First-principles data

DFT-PBE predicts that orthorhombic KCrCl3 (No. 62) has a largest local moment of 3.48 μ_B, a μ0M of 0.38 T, an abs(P(EF)) of 100 % and an energy of the lowest non-ferromagnetic order relative to the ferromagnetic state of 29 meV per magnetic atom.